{"compound": "amorphous InGaZnO4 of low density (5.53 g/cm³)", "system": "Zn atom (neighbours O at 1.92, 1.92, 1.92 and 2.27 Å; nearest metal Ga at 3.09 Å; 2.8 Å from the defect) at interstitial H (charge +1; as a hydroxyl; nearest metals In at 2.6 Å, In at 2.6 Å, Zn at 2.8 Å, Ga at 3.0 Å and Ga at 3.0 Å)", "method": "HSE06 on r2SCAN geometries", "remark": "such values missed their lab check; a learned potential made the glass", "⁶⁷Zn quadrupolar coupling constant C_Q [MHz]": 33.1, "electric-field-gradient (EFG) asymmetry η": 0.19}